With r²SCAN, we obtain for H_i defect in amorphous In-Zn oxide, cation ratio In:Zn = 1:3 (charge +1, as a hydroxyl whose O is bonded to Zn at 1.96 Å, Zn at 2.04 Å, Zn at 2.06 Å, with the next O 1.56 Å from H) (remark: a learned potential made the glass; this method's wavenumbers just missed their lab check) a harmonic O-H stretch wavenumber of 2691 cm-1, a O-H bond length of 1.018 Å and a Bader charge of H of 0.63 e.

With rev-vdW-DF2, we obtain for the reaction Ir(EtCp)(cod)* → Ir(cod)* + (EtCp)* on Ir(111) precovered with 5.0 O per nm² (1.61 nm² cell, cod: 1,5-cyclooctadiene) (remark: this method missed its lab check on clean surfaces' barriers; the saddle is mainly another motion than the bond's breaking; the clean surface's value is doubtful) an energy of the transition state less that on the clean surface, both relative to the gas of -0.01 eV.

Calculations on an isolated pair of neutral O and In atoms (lowest electronic state found, classical scattering by the repulsive part of the potential, by centre-of-mass energy) with scalar-relativistic CCSD(T) (remark: not checked against measurements) yield a momentum-transfer cross section (at 100 eV) of 2.99 Å², a momentum-transfer cross section (at 300 eV) of 1.75 Å², a momentum-transfer cross section (at 1000 eV) of 0.874 Å² and a momentum-transfer cross section (at 3000 eV) of 0.399 Å².

With LAK on r²SCAN geometries, we obtain for an H atom (neighbours In at 1.83 Å (which has 5 O), Zn at 1.87 Å (4 O), In at 2.27 Å (5 O); nearest O at 2.34 and 2.41 Å) at interstitial H (charge -1; as H on metal; nearest metals In at 1.8 Å, Zn at 1.9 Å, In at 2.3 Å, Ga at 2.5 Å and Zn at 3.4 Å) in amorphous In-Ga-Zn oxide (In:Ga:Zn = 5:1:3) (remark: such values missed their lab check, which had only other elements; a learned potential made the glass; usually not the lowest form at this charge) a quadrupole coupling C_Q of ²H of 0.034 MHz and a field-gradient asymmetry η of 0.58.

Calculations on the gas-phase reaction cyclo[C(CH2)CHCHCHCH] → cyclo[C(CH2)CHCCHCH] + H with ωB97M-V//PBE0-D3(BJ) (remark: not checked against measurements) yield a reaction enthalpy at 298 K of 489.1 kJ/mol.

With r²SCAN with HSE06 band edges, we obtain for interstitial C in CuAu-ordered GaAlAs2 (P-4m2) (an ordered alloy) (remark: a lower state may be missing; a charge may not be stable) a zero phonon line (hole capture at charge -1) of 1.35 eV and a relaxation energy (hole capture at charge -1) of 0.86 eV.

With HISS, we obtain for an O vacancy with 2 of its neighboring O swapped for 2 N, near the a-HfO2/a-InGa3Zn2O8 interface (0.7 Å into the amorphous InGa3Zn2O8 from interface 1) (remark: one site in one model; shallow levels aren't counted; the defect moves or rebonds away from this site; includes a wider rearrangement of the stack) a stable charge with the Fermi level at the VBM of amorphous InGa3Zn2O8 of 4 e and a stable charge with the Fermi level at the CBM of amorphous InGa3Zn2O8 of 0.00 e.

With HSE, we obtain for orthorhombic Pca2_1 ZrO2 doped with Ge on 6.25% of the cation sites, with uncompensated vacancies on 3.12% of the O sites (stress-free, one quasi-random Zr30Ge2O62 cell, single domain, axis 1 the long one and 3 along the polarization as counted from fluorite) (remark: not checked against measurements) an elastic constant C44 of 80 GPa, an elastic constant C55 of 69 GPa and an elastic constant C66 of 95 GPa.

Calculations on a free-standing (001) film of 5 cation layers cut from polar orthorhombic (Pca21) ZrO2 (polar axis c, bare, faces named by its polarization as cut) with r²SCAN on r²SCAN+rVV10 geometries (remark: not checked against measurements; the film left that phase as it relaxed, and what it became depends on the search) yield an excess energy per surface area (mean of both faces, relative to the crystal) of 1.804 J/m², an energy relative to the bulk monoclinic (P21/c) phase of 651.0 meV per cation and a vacuum level at the polarization's positive face minus that at its negative face of -0.24 eV.

Calculations on CH3CH(CH3)NH2 on the Al-terminated (001) surface of θ-phase CuAl2 with detailed balance with unit sticking on RPBE//rev-vdW-DF2 (remark: the same calculation in rev-vdW-DF2 missed its lab check on binding energies) yield a log10 of the desorption rate constant in s⁻¹ (200 °C) of 12.2, a log10 of the desorption rate constant in s⁻¹ (300 °C) of 12.9 and a log10 of the desorption rate constant in s⁻¹ (400 °C) of 13.5.

Calculations on gaseous Ti(NH2)⁻ (triplet, anion of: amidotitanium) with r²SCAN-D4//ωB97X-D3(BJ) (remark: the singlet is spin-contaminated, so the true gap is probably about twice this) yield an electronic energy of the singlet relative to the triplet of 0.43 eV.

Calculations on O diffusion into the Cu(110) surface (1.8 O atoms/nm², from its most stable site on the surface to that up to 2.15 Å deep) with RPBE on rescaled rev-vdW-DF2 geometries yield an overall barrier (without zero-point energy) of 1.92 eV.

With LAK on r²SCAN geometries, we obtain for an O atom (bonded to 1 In, 1 Ga and 1 Zn; 2.85 Å from the defect) at an O vacancy (charge +2; the missing O was bonded to 1 In, 1 Ga and 2 Zn; nearest metals Ga at 1.9 Å, In at 2.1 Å, Zn at 2.5 Å, Zn at 2.5 Å and In at 3.7 Å) in amorphous InGaZnO4 (cooled at 3 K/ps) (remark: such values missed their lab check; a learned potential made the glass) a quadrupole coupling C_Q of ¹⁷O of 4.56 MHz.

Calculations on the dissociation of adsorbed O2 into 2 O adatoms on Si-terminated tetragonal MoSi2(112) at an initial O coverage of 7.3 nm⁻² (1.24 nm² cell) with r²SCAN+rVV10//rev-vdW-DF2 (remark: the same calculation in rev-vdW-DF2 missed its lab check on clean surfaces' barriers; the layer has a lower arrangement that the search missed; the surface itself rearranges; counts from the reactant's rearranged layer; the top may be too high, as its layer is in a higher form than the reactant's; may include a further rebuilding of the surface; any barrier to entering the layer is left out) yield an energy of the transition state relative to the gas-phase reactant of -3.12 eV.

Calculations on free-standing monolayer h-BN with one H-functionalized pore (six-atom ring vacancy, one H at each of the 6 rim sites) and a single H2 molecule on the sheet with transition-state theory on r²SCAN+rVV10 (remark: not checked against measurements; rough, by a factor of ten or more; no tunnelling) yield a log10 of the rate of crossing the barrier through the sheet in s⁻¹ (per opening, from the gas at 1 bar, 25 °C) of -5.0, a log10 of the prefactor for crossing the barrier through the sheet in s⁻¹ (per opening, from the gas at 1 bar, 25 °C) of 5.8, a log10 of the rate of crossing the barrier through the sheet in s⁻¹ (per opening, from the gas at 1 bar, 400 °C) of 1.9 and a log10 of the prefactor for crossing the barrier through the sheet in s⁻¹ (per opening, from the gas at 1 bar, 400 °C) of 6.7.

Calculations on AlN (wurtzite), Zn content 8.33% and Zr content 8.33% of cation sites ((0001) film at -2% biaxial strain, one quasi-random Al40Zn4Zr4N48 cell) with LDA (remark: the same calculation in r2SCAN+rVV10 missed its lab check) yield an optical permittivity perpendicular to c of 5.02 and an optical permittivity along c of 5.38.

Calculations on a C atom (bonded to 3 H and N; one of 2 alike) of intact adsorbed HNMe2 on fluorine-passivated Si(100)-2×1 surface with a single F on every dimer atom (coverage 0.85 per nm²) with PBEsol ΔSCF on r²SCAN+rVV10 geometries yield a core-level C 1s binding energy (from the vacuum level of the adsorbate-free surface, calibrated to one measured line) of 291.69 eV.

With r²SCAN+rVV10, we obtain for CF3 on unpassivated NiSi(010) in Pnma notation (short axis = b) (coverage 0.89 per nm², reacted: split into CF2 (on Si) and F (on Si), 1 C-F bond opened) (remark: not checked against measurements; the thin slab distorts; the surface is metastable, as it has a lower form; other products may be lower) a reactive adsorption energy from the gas (negative if exothermic) of -4.06 eV.

Calculations on the gas-phase dissociation SiMe2(iBu)⁻ → SiMe(iBu) + CH3⁻ with ωB97M-V//ωB97X-D3(BJ) (remark: not checked against measurements) yield a dissociation energy at 0 K of 3.53 eV.

With HSE06-D3//r²SCAN+rVV10, we obtain for C2H4 adsorbed on bare α-quartz SiO2(0001), closed by siloxane bridges (coverage 0.70 per nm², intact) (remark: not checked against measurements) an adsorption energy (negative if bound) of -0.22 eV.

With PBEsol + Boltzmann transport with a constant relaxation time, we obtain for Cr5B3 (I4/mcm) (r2SCAN structure) (remark: the same calculation in r2SCAN missed its lab check on Hall coefficients for a constant mean free path) an ordinary weak-field Hall coefficient at 295 K (negative if electron-like) (field along a) of -1.41 ×10⁻¹⁰ m³/C, an ordinary weak-field Hall coefficient at 295 K (negative if electron-like) (field along c) of -2.99 ×10⁻¹⁰ m³/C and an ordinary weak-field Hall coefficient at 295 K (negative if electron-like) (averaged over directions) of -1.94 ×10⁻¹⁰ m³/C.

Calculations on a C atom (bonded to O and Co; C-O 1.18 Å, C-Co 1.67 Å) of intact adsorbed CoCp(CO)2 on a-Al2O3 (7.2 F/nm²) (coverage 0.90 per nm²) with PBEsol ΔSCF on r²SCAN+rVV10 geometries (remark: its lab check passed, but had no case like this; one small patch, and a learned potential made the glass; the surface is metastable, as it has a lower form; a bond of the surface opens) yield a core-level C 1s binding energy (from the vacuum level of the adsorbate-free surface, calibrated to one measured line) of 293.47 eV.

With r²SCAN+rVV10, we obtain for acetic acid adsorbed on bare Ge(100), with buckled dimers (p(2×2)) (coverage 0.78 per nm², intact) a net Bader charge on the adsorbate of -0.02 e and a vacuum level shift on adsorption of -0.81 eV.

With HSE06 + Boltzmann transport with a constant relaxation time, we obtain for B2 LuIr (Pm-3m) (r2SCAN structure) (remark: the same calculation in r2SCAN missed its lab check on Hall coefficients for a constant mean free path; the mean Hall coefficient's sign depends on the scattering that is assumed) an ordinary weak-field Hall coefficient at 295 K (negative if electron-like) of 8.58 ×10⁻¹⁰ m³/C.

Calculations on the intermediate complex on the reactant side of the transition state for the gas-phase insertion NbF5 + SiF2 → Nb(SiF3)F4 (singlet) with PBE0-D3(BJ)//ωB97X-D3(BJ) (remark: not checked against measurements) yield an enthalpy at 298 K relative to the separated reactants of -43.5 kJ/mol.

Calculations on the third intermediate in the aqueous cleavage of the Si-N bond of Si(NH2)2F-NHSiH3 (a cluster model of silicon nitride) by F⁻ (4 further explicit waters, etchant at 1 mol/L, associative path; at this point: adduct) with B3LYP-D4/C-PCM yield a Si-N distance (bond to the leaving group) of 1.850 Å, a Si-O distance (new bond) of 1.777 Å and an angle between the new bond and the bond to the leaving group of 174 degrees.

With ωB97M(2)//PBE0-D3(BJ), we obtain for the gas-phase reaction AlMe2I → AlMeI + Me (remark: not checked against measurements) a bond dissociation enthalpy at 298 K of 345.8 kJ/mol.

With optB88-vdW//rev-vdW-DF2, we obtain for the Langmuir–Hinshelwood step cyclo[CCHCHCH(O)CHCH](a) + O(a) → cyclo[CCCHCH(O)CHCH](a) + OH(a) over Mo(110) (remark: the same calculation in rev-vdW-DF2 missed its lab check) an activation barrier from the separately adsorbed reactants of 1.47 eV.

With RPBE//r²SCAN+rVV10, we obtain for the reaction Mn(acac)* + Hacac(g) → Mn(acac)2* + H* (on O) at a top Mn atom (originally bonded to 5 O) on unpassivated MnO(100) surface (1.35 nm² cell) (remark: not checked against measurements; a state may be metastable; a structure isn't fully relaxed) a reaction energy of the ligand's uptake of -0.09 eV.

Calculations on interstitial Ir in zinc-blende GaAs (F-43m) (net spin 2 μB at charge +1 and 1 μB at charge 0, in a metastable form at charge +1) with HISS (remark: the spin is unsure; this method missed its lab check) yield a transition level above valence band (+1/0) of 0.52 eV and a transition level below conduction band (+1/0) of 1.20 eV.

Calculations on the gas-phase ligand exchange Ru(C2H5)Cp(CO)2 + Al(CH3)3 → Ru(CH3)Cp(CO)2 + Al(C2H5)(CH3)2 with PBE0-D3(BJ)//ωB97X-D3(BJ) (remark: not checked against measurements) yield a reaction enthalpy at 298 K of 12.8 kJ/mol.

With ωB97M-V//ωB97X-D3(BJ), we obtain for the gas-phase dissociation Sb(SiMe3)⁻ → Sb + SiMe3⁻ (remark: not checked against measurements) a dissociation energy at 0 K of 2.96 eV.